Calculated properties

PdCu₃O₄ (Cmmm) by r2SCAN+U => density 6.67 g/cm³
W₂NiO₇ (P2/c) by r2SCAN+U+rVV10 => density 8.08 g/cm³, energy relative to competing phases 39 meV per atom
Ru₂HfSe₆ (Pm) by r2SCAN+rVV10 => density 7.75 g/cm³, energy relative to competing phases 50 meV per atom, atomization energy per atom 4.86 eV/atom, DOS at EF 0.03 per eV per atom
GaZnCo₂ (I4/mmm) by r²SCAN => density 8.94 g/cm³, atomization energy per atom 3.51 eV/atom, DOS at EF 0.542 per eV per atom
SnAlInO₅ (P1̄) by r2SCAN+rVV10 => density 5.80 g/cm³, energy relative to competing phases 90 meV per atom, atomization energy per atom 5.30 eV/atom
Sn₄MoNb (P6₂22), spin-restricted by r²SCAN => density 8.49 g/cm³, atomization energy per atom 4.18 eV/atom, DOS at EF 0.674 per eV per atom
Bi2S5 (P1) by r2SCAN+rVV10 => density 5.15 g/cm³, energy relative to competing phases 24 meV per atom, atomization energy per atom 3.23 eV/atom
Ra2BaIrO6 (R-3) by r²SCAN => density 8.38 g/cm³, energy relative to competing phases -32 meV per atom, atomization energy per atom 5.07 eV/atom
Ru₃Se₅F₂ (P2₁) by r2SCAN+rVV10 => density 7.03 g/cm³, energy relative to competing phases 43 meV per atom, atomization energy per atom 4.39 eV/atom
Mn₆C₂N (I4₁/amd) by r2SCAN+rVV10 => density 6.33 g/cm³, energy relative to competing phases 79 meV per atom, atomization energy per atom 4.73 eV/atom, DOS at EF 0.32 per eV per atom
Co₇P₂₅ (R3̄) by r²SCAN => density 4.25 g/cm³, energy relative to competing phases 52 meV per atom, atomization energy per atom 4.07 eV/atom, DOS at EF 0.24 per eV per atom
Zn4BeO5 (P21) by r²SCAN => density 5.49 g/cm³, energy relative to competing phases 22 meV per atom, atomization energy per atom 4.27 eV/atom